With G0W0@ωB97X-D3(BJ)//ωB97X-D3(BJ), we obtain for gaseous SiCl2(OiPr) (name: dichloro(isopropoxo)silicon) (remark: not checked against measurements) an electron binding energy of occupied level 25, numbered downward from the highest with degenerate levels taken together of 31.6 eV. With G0W0@ωB97X-D3(BJ)//ωB97X-D3(BJ), we obtain for gaseous Co(CO)(NO)(thf) (name: carbonyl(nitrosyl)(tetrahydrofuran)cobalt) (remark: not checked against measurements; spin-contaminated) an electron binding energy of occupied level 25, numbered downward from the highest with degenerate levels taken together of 16.0 eV, an electron binding energy of occupied level 26, numbered downward from the highest with degenerate levels taken together of 16.1 eV, an electron binding energy of occupied level 27, numbered downward from the highest with degenerate levels taken together of 18.1 eV, an electron binding energy of occupied level 28, numbered downward from the highest with degenerate levels taken together of 18.4 eV, an electron binding energy of occupied level 29, numbered downward from the highest with degenerate levels taken together of 19.5 eV and an electron binding energy of occupied level 30, numbered downward from the highest with degenerate levels taken together of 20.8 eV.